Simulation summary

formula; symmetry; theory; result
PbTaZr2C2; P6_3/mmc, no. 194; DFT-r2SCAN; "average surface energy γ_avg of the Wulff particle 1.64 J m⁻²; surface area fraction of the dominant form on the equilibrium crystal shape 27 %; Wulff shape flatness 1.13; elongation of the Wulff shape 1; sphericity of the Wulff shape 0.93; energy of formation for a particle 5 nanometres in size -0.553 eV/atom"
Zn2Ir4NaKGe4; Pmma, no. 51; r2SCAN+rVV10; "average surface energy γ_avg of the Wulff particle 0.47 J m⁻²; surface area fraction of the dominant form on the equilibrium crystal shape 71 %; Wulff shape flatness 5.8; elongation of the Wulff shape 1.01; sphericity of the Wulff shape 0.59; energy of formation for a particle 5 nanometres in size -0.189 eV/atom"
monoclinic Pt3Si; -; DFT-r2SCAN; "average surface energy γ_avg of the Wulff particle 1.59 J m⁻²; surface area fraction of the dominant form on the equilibrium crystal shape 31 %; Wulff shape flatness 1.01; elongation of the Wulff shape 1.03; sphericity of the Wulff shape 0.94; energy of formation for a particle 5 nanometres in size -0.343 eV/atom"
TiMo6S14Br12; R-3m; r2SCAN+D4; "average surface energy γ_avg of the Wulff particle 0.19 J m⁻²; surface area fraction of the dominant form on the equilibrium crystal shape 46 %; Wulff shape flatness 1.83; elongation of the Wulff shape 1; energy of formation for a particle 5 nanometres in size -0.748 eV/atom"
Ni5O6H4F2; P2/m, no. 10; r2SCAN+U; "average surface energy γ_avg of the Wulff particle 0.53 J m⁻²; surface area fraction of the dominant form on the equilibrium crystal shape 32 %; Wulff shape flatness 1.28; elongation of the Wulff shape 1.9; sphericity of the Wulff shape 0.83; energy of formation for a particle 5 nanometres in size -1.345 eV/atom"
La9O20; Cm, no. 8; DFT-r2SCAN; "average surface energy γ_avg of the Wulff particle 0.39 J m⁻²; surface area fraction of the dominant form on the equilibrium crystal shape 68 %; Wulff shape flatness 3.53; elongation of the Wulff shape 1.32; sphericity of the Wulff shape 0.64; energy of formation for a particle 5 nanometres in size -2.809 eV/atom"
CdZr2B3; P-3m1, no. 164; DFT-r2SCAN; "average surface energy γ_avg of the Wulff particle 1.65 J m⁻²; surface area fraction of the dominant form on the equilibrium crystal shape 49 %; Wulff shape flatness 2.31; elongation of the Wulff shape 1; sphericity of the Wulff shape 0.83; energy of formation for a particle 5 nanometres in size -0.623 eV/atom"
In4TiZr3Si6Te2; Amm2, no. 38; r2SCAN+rVV10; "average surface energy γ_avg of the Wulff particle 0.71 J m⁻²; surface area fraction of the dominant form on the equilibrium crystal shape 61 %; Wulff shape flatness 3.07; elongation of the Wulff shape 1.07; sphericity of the Wulff shape 0.74; energy of formation for a particle 5 nanometres in size -0.412 eV/atom"